Calculated properties

DFT (PBEsol) run on ordered In0.5Ga0.5P0.5Sb0.5 (No. 11) finished: lowest optical phonon at the zone centre (negative if imaginary) = 20.62 cm⁻¹